{"formula": "cobalt (Co)", "sg": "#225", "case": "freestanding 0.46-nm-diameter nanowire oriented along the [110] direction, 4 atoms per repeat", "xc": "RPBE on rescaled PBEsol geometries", "remark": "this method missed its lab check on elements' work functions", "work function [eV]": 4.07}
{"formula": "adlayer of MoCp on Mo(110)", "case": "1.75 nm² cell", "xc": "rev-vdW-DF2", "remark": "lies above a mixture of thinner and denser layers in rev-vdW-DF2", "work function Φ at 1.1 nm⁻² [eV]": 4.13, "adsorbate Bader charge, averaged over the adlayer, at 1.1 adsorbates/nm² [e]": -0.33, "work function Φ at 2.3 nm⁻² [eV]": 3.80, "adsorbate Bader charge, averaged over the adlayer, at 2.3 adsorbates/nm² [e]": -0.38}
{"formula": "clean W(110) surface after uptake of 1.2 Cl atoms/nm²", "case": "0.85 nm² cell", "xc": "rev-vdW-DF2//r2SCAN+rVV10", "remark": "r2SCAN+rVV10 missed its lab check on level shifts", "work function Φ [eV]": 4.84, "Δφ vs. the unmodified surface [eV]": -0.16}
{"formula": "CH₂CHCH₂ overlayer on δ-Ni₂Si(100) with Ni termination (Miller indices for b < a < c)", "case": "1.05 nm² cell", "xc": "rev-vdW-DF2", "remark": "the surface itself rearranges; a forced packing, past saturation", "work function Φ at 8.6 nm⁻² [eV]": 4.37, "adsorbate Bader charge, averaged over the adlayer, at 8.6 adsorbates/nm² [e]": -0.43}
{"formula": "Ir(111), with a quarter layer of O in fcc hollows (2×2)", "case": "1.02 nm² cell", "xc": "r2SCAN+rVV10", "work function Φ [eV]": 5.76}
{"formula": "Os grown pseudomorphically on Al(111)", "case": "2 monolayers", "xc": "r2SCAN+rVV10", "work function Φ [eV]": 5.29, "closest film–substrate contact to Al, first film layer [angstrom]": 2.64, "abs(μ_spin) per atom (Hirshfeld, top layer) [μ_B]": 0.00, "first moment of the top layer's d-projected DOS relative to EF [eV]": -1.71}
{"formula": "copper (Cu)", "sg": "#225", "case": "isolated 2.27 nm thick (111) slab, 11 atomic layers", "xc": "r²SCAN", "remark": "this method missed its lab check on elements' work functions", "work function [eV]": 4.81}
{"formula": "an adlayer of SiH3 on Si-terminated PtSi(011) (axes b < a < c)", "case": "1.58 nm² cell", "xc": "rev-vdW-DF2", "work function Φ at 7.6 nm⁻² [eV]": 4.70, "adsorbate Bader charge, averaged over the adlayer, at 7.6 adsorbates/nm² [e]": 0.19, "work function Φ at 8.9 nm⁻² [eV]": 4.74, "adsorbate Bader charge, averaged over the adlayer, at 8.9 adsorbates/nm² [e]": 0.21, "work function Φ at 10.1 nm⁻² [eV]": 4.56, "adsorbate Bader charge, averaged over the adlayer, at 10.1 adsorbates/nm² [e]": 0.20}